{"formula": "Cl→Ir substitution (Cl in place of Ir) at the Σ3 (112)[1-10] symmetric tilt GB in CsCl-structure IrAl", "case": "0.88 nm² per solute atom", "xc": "DFT (PBEsol)", "remark": "not checked against measurements", "segregation energy from a substitutional site in bulk IrAl (negative if bound) (most stable site) [eV]": -1.09}